First-principles data

The reaction Hf(MeCp)2Me2 → C14H19Hf* + H* (by C-H scission; Hf(MeCp)2Me2 = dimethylbis(methylcyclopentadienyl)hafnium) at a full inhibitor layer of bis(dimethylamino)dimethylsilane (bound by SiMe2(NMe2)2 → SiC4H12N* + C2H6N*; 1.3 per nm²), less one molecule per cell, on bare (110) face of tungsten (1.48 nm² cell) was studied in r²SCAN+rVV10, where its Bader charge of the reacting C atom at the transition state equals -0.55 e and its Bader charge of the reacting H atom at the transition state equals -0.17 e.